Computed values

compound & space group & functional & result \\
\hline
orthorhombic Al4 Mg1 Ru1 & Pmma & r²SCAN & interband imaginary permittivity ε″ at 0.5 eV 37; interband imaginary permittivity ε″ at 0.75 eV 23; interband imaginary permittivity ε″ at 1 eV 20; interband imaginary permittivity ε″ at 1.25 eV 20; interband imaginary permittivity ε″ at 1.5 eV 24; interband imaginary permittivity ε″ at 2 eV 32 \\
tetragonal Au3 Ga1 Sr2 Zn4 & P-4m2 & r²SCAN & interband imaginary permittivity ε″ at 3 eV 5.0; interband imaginary permittivity ε″ at 5 eV 5.8 \\
tetragonal Au1 Ba2 Pt3 Zn4 & P-4m2 & r²SCAN & interband imaginary permittivity ε″ at 3 eV 9.3; interband imaginary permittivity ε″ at 5 eV 4.5 \\
orthorhombic La1 P2 Pd5 & Immm & r²SCAN & interband imaginary permittivity ε″ at 0.5 eV 70; interband imaginary permittivity ε″ at 0.75 eV 37; interband imaginary permittivity ε″ at 1 eV 26; interband imaginary permittivity ε″ at 1.25 eV 22; interband imaginary permittivity ε″ at 1.5 eV 17; interband imaginary permittivity ε″ at 2 eV 13 \\
Ca2AuZn2 & C2/m & r²SCAN & interband imaginary permittivity ε″ at 3 eV 5.5; interband imaginary permittivity ε″ at 5 eV 4.0 \\
SrSc4Ni5 & P4/mmm & r²SCAN & interband imaginary permittivity ε″ at 3 eV 10; interband imaginary permittivity ε″ at 5 eV 9.0 \\
orthorhombic F5 O2 Zn2 & Cmmm & r²SCAN & interband imaginary permittivity ε″ at 3 eV 1.5; interband imaginary permittivity ε″ at 5 eV 0.12 \\
BaMo6Te6 & P-6 & r²SCAN+rVV10 & interband imaginary permittivity ε″ at 0.5 eV 0.18; interband imaginary permittivity ε″ at 0.75 eV 0.22; interband imaginary permittivity ε″ at 1 eV 1.3; interband imaginary permittivity ε″ at 1.25 eV 4.8; interband imaginary permittivity ε″ at 1.5 eV 6.9; interband imaginary permittivity ε″ at 2 eV 9.9 \\
monoclinic As4 Ir2 Sr3 & C2/m & r²SCAN & interband imaginary permittivity ε″ at 0.5 eV 27; interband imaginary permittivity ε″ at 0.75 eV 22; interband imaginary permittivity ε″ at 1 eV 23; interband imaginary permittivity ε″ at 1.25 eV 17; interband imaginary permittivity ε″ at 1.5 eV 14; interband imaginary permittivity ε″ at 2 eV 11 \\
orthorhombic Al1 Ca2 Ga1 & Cmcm & r²SCAN & interband imaginary permittivity ε″ at 3 eV 8.2; interband imaginary permittivity ε″ at 5 eV 6.3 \\
tetragonal As2 Cs1 Rh2 & I4/mmm & r²SCAN & interband imaginary permittivity ε″ at 3 eV 8.5; interband imaginary permittivity ε″ at 5 eV 4.3 \\
orthorhombic Ir1 Ni1 Sn2 & Pmma & r²SCAN & interband imaginary permittivity ε″ at 0.5 eV 48; interband imaginary permittivity ε″ at 0.75 eV 42; interband imaginary permittivity ε″ at 1 eV 31; interband imaginary permittivity ε″ at 1.25 eV 23; interband imaginary permittivity ε″ at 1.5 eV 21; interband imaginary permittivity ε″ at 2 eV 14 \\
TiVB3 & Cmcm & r²SCAN & interband imaginary permittivity ε″ at 0.5 eV 70; interband imaginary permittivity ε″ at 0.75 eV 52; interband imaginary permittivity ε″ at 1 eV 39; interband imaginary permittivity ε″ at 1.25 eV 32; interband imaginary permittivity ε″ at 1.5 eV 28; interband imaginary permittivity ε″ at 2 eV 22 \\
tetragonal Ca1 Co1 La2 Sn1 & P4/mmm & r²SCAN & interband imaginary permittivity ε″ at 3 eV 15; interband imaginary permittivity ε″ at 5 eV 7.2 \\
tetragonal Ge1 Ru2 Si1 Sr2 & P4mm & r²SCAN & interband imaginary permittivity ε″ at 0.5 eV 2.5; interband imaginary permittivity ε″ at 0.75 eV 28; interband imaginary permittivity ε″ at 1 eV 41; interband imaginary permittivity ε″ at 1.25 eV 30; interband imaginary permittivity ε″ at 1.5 eV 17; interband imaginary permittivity ε″ at 2 eV 11 \\
tetragonal Fe1 Ga3 Ir4 & P4/mmm & r²SCAN & interband imaginary permittivity ε″ at 3 eV 17; interband imaginary permittivity ε″ at 5 eV 7.8 \\
monoclinic B2 Ni8 Si1 & C2/m & r²SCAN & interband imaginary permittivity ε″ at 0.5 eV 109; interband imaginary permittivity ε″ at 0.75 eV 64; interband imaginary permittivity ε″ at 1 eV 45; interband imaginary permittivity ε″ at 1.25 eV 32; interband imaginary permittivity ε″ at 1.5 eV 25; interband imaginary permittivity ε″ at 2 eV 16 \\
tetragonal Ag2 In6 Sr1 & P4/mmm & r²SCAN & interband imaginary permittivity ε″ at 3 eV 7.5; interband imaginary permittivity ε″ at 5 eV 1.7 \\
tetragonal Co1 Ni1 Pd2 & P4/mmm & r²SCAN & interband imaginary permittivity ε″ at 3 eV 11; interband imaginary permittivity ε″ at 5 eV 5.0 \\
cubic Co1 Ru1 Sc1 Ti1 & F-43m & r²SCAN & interband imaginary permittivity ε″ at 3 eV 24; interband imaginary permittivity ε″ at 5 eV 14 \\
monoclinic Ag2 Br8 Pb1 Pd1 & P2/m & r²SCAN+rVV10 & interband imaginary permittivity ε″ at 3 eV 2.0; interband imaginary permittivity ε″ at 5 eV 3.8 \\
Ti4Sn2CO & P-3m1 & r²SCAN & interband imaginary permittivity ε″ at 0.5 eV 73; interband imaginary permittivity ε″ at 0.75 eV 35; interband imaginary permittivity ε″ at 1 eV 29; interband imaginary permittivity ε″ at 1.25 eV 23; interband imaginary permittivity ε″ at 1.5 eV 23; interband imaginary permittivity ε″ at 2 eV 16 \\
orthorhombic In2 Ir2 Ni1 Zn1 Zr3 & Amm2 & r²SCAN & interband imaginary permittivity ε″ at 0.5 eV 87; interband imaginary permittivity ε″ at 0.75 eV 41; interband imaginary permittivity ε″ at 1 eV 24; interband imaginary permittivity ε″ at 1.25 eV 26; interband imaginary permittivity ε″ at 1.5 eV 26; interband imaginary permittivity ε″ at 2 eV 24 \\
hexagonal Al3 Cu1 Hf3 Ir2 & P-62m & r²SCAN & interband imaginary permittivity ε″ at 0.5 eV 8.0; interband imaginary permittivity ε″ at 0.75 eV 23; interband imaginary permittivity ε″ at 1 eV 36; interband imaginary permittivity ε″ at 1.25 eV 42; interband imaginary permittivity ε″ at 1.5 eV 35; interband imaginary permittivity ε″ at 2 eV 24 \\